DFT results

We ran rev-vdW-DF2 on the reaction H2* → 2 H* on Al-terminated Al3Ta(110) precovered with 6.5 I per nm² (1.4 nm² cell) (remark: the layer has a lower arrangement that the search missed; the layer rearranges into a higher form than its reference, and a lower one may exist; the saddle is mainly another motion than the bond's breaking) and found that its r‡(H–H), breaking bond is 0.79 Å, its magnitude of the TS imaginary frequency with the slab atoms held fixed is 309 cm-1, its net Bader charge of the adsorbate at the transition state is -0.09 e and its E_ZPE(TS) − E_ZPE(IS) is 0.03 eV.